Q: What does MACE-MPA-0 (machine-learned potential) give for U₂Co₂In in P4/mbm, #127?
A: The volume is 18.2 Å³ per atom.

Q: What does DFT-PBEsol give for Au_Rh in Y₂Ir₃Rh in R-3m, #166 (on 1 of 4 sublattice sites)?
A: The density of states within about 0.4 eV of the Fermi level is 0.720 states/eV per atom.

Q: What does DFT-PBEsol give for SrMg₂Zn₂ in I4/mmm, #139?
A: The lowest optical phonon at the zone centre (negative if imaginary) is 98.51 cm⁻¹.

Task: estimate the rSCAN result for CaBe₂P₂(11-20) in P-3m1, #164 (9.3 Å slab).
Answer: computed band gap 1.45 eV

Q: What does DFT (LDA) give for F_O (site 1 of 2) in Ir₂CuO₆ in P4₂/mnm, #136 (on 1 of 24 sublattice sites) (remark: doubtful: it includes the strain energy of another functional's geometry)?
A: The substitution energy is -0.39 eV.

Task: estimate the DFT-PBEsol result for Ca₂LaYGa₄Si₂Ge₂ in C2/m, #12.
Answer: volume 21.4 Å³ per atom

Task: estimate the DFT (LDA) result for a two-dimensional structure of FeNiTe.
Answer: density of states within about 0.4 eV of the Fermi level 0.813 states/eV per atom, spin polarisation near the Fermi level -22.69 % and largest spin moment on one atom 2.740 μB

Q: What does DFT-HSE06 give for a two-dimensional structure of Ti₂TeSe₆?
A: The ionization energy is 5.84 eV.

Task: estimate the DFT-HSE06 result for Rb2TaSBr5 in I4mm.
Answer: computed band gap 2.77 eV

Task: estimate the BEEF-vdW result for KCNSe in P2₁/c, #14 (remark: doubtful: it includes the strain energy of another functional's geometry).
Answer: formation energy -0.42 eV per atom

Task: estimate the DFT-HSE06 result for CsCl-type PdIn.
Answer: volume 17.5 Å³ per atom

Task: estimate the DFT-r2SCAN result for ordered In₀.₁₂₅Ga₀.₆₂₅Al₀.₂₅N in P-4m2, #115.
Answer: lattice constant a 6.406 Å and lattice constant c 4.521 Å